Simulation summary

crystal  symmetry  system  theory  remark  valence band maximum below the vacuum level [eV]  lab value
chalcopyrite CuBSe2 (110)  -  9.3 Å thick film  TASK  -  5.07  -
RhAsTe  -  (001) film, ~12 Å thick, outermost As replaced by P  DFT-HSE06  -  5.11  -
SrHN (110)  I4mm  7.9 Å thick film  DFT-r2SCAN  doubtful: the cell's symmetry or starting geometry may have kept it from a lower structure  2.17  -
CsLiCd3O4  Cm  (010) surface, 7.5 Å film  TM  -  4.62  -
ScCuSnSe2Te (110)  Cmcm  11.3 Å thick film  SCAN+rVV10  -  5.28  -
Cs2TeI4 (101)  I4/mmm  6.4 Å thick film  DFT-r2SCAN  -  5.21  -
K2SrZn2S4 (010)  C2/m  4.0 Å thick film  r2SCAN+D3(BJ)-ATM  -  4.67  -
GaS2  P-1  sheet, 2 layers  rVV10  -  5.32  -
Ba2MgSeO6  Fm-3m  (110) surface, 8.4 Å film  DFT-HSE06  -  6.37  -
LaVO4  P4/nbm  (100) surface, 11.5 Å film  DFT-HSE06  -  7.99  -
Ca2Au2AsSb (11-20)  P3m1  9.0 Å thick film  DFT-r2SCAN  -  4.43  -
AgCuS (100)  Pnma  15.9 Å thick film  DFT-r2SCAN  -  3.39  -
BaScAuTe3  P21/m  (001) surface, 9.6 Å film  DFT-r2SCAN  -  4.94  -
Pb4SnS4Te  R3m  (11-20) surface, 6.3 Å film  rSCAN  -  4.70  -
K2Se5  C2/m  (110) surface, 12.3 Å film  DFT-r2SCAN  -  3.79  -
InAl4N2P3 (11-20)  R3m  3.6 Å thick film  HSE12s+SOC  -  6.11  -
BaTiH4  R-3m  (11-20) surface, 5.2 Å film  DFT-HSE06  -  1.56  -
ordered ZnS0.6Se0.4 (100)  Imm2  5.8 Å thick film  DFT-HSE06  -  6.52  -
FeF2  -  (001) film, ~10 Å thick, outermost F replaced by Br  DFT (LDA)  -  5.71  -
In4AlAs2Sb3 (100)  Imm2  4.4 Å thick film  DFT-r2SCAN  -  4.97  -
Cd6SSe4Te  C2  (100) surface, 6.5 Å film  DFT-r2SCAN  -  5.81  -
Te2As2S  -  sheet  TM  doubtful: the k-points may have missed a band edge, or a crossing of bands  5.27  -
CuInS2 (010)  Pna2_1  3.9 Å thick film  DFT-PBEsol  -  5.19  CuInS2 (I-42d): ionisation energy 5.05 eV
NaZnAsO4 (100)  I-4  5.1 Å thick film  DFT-r2SCAN  -  6.25  -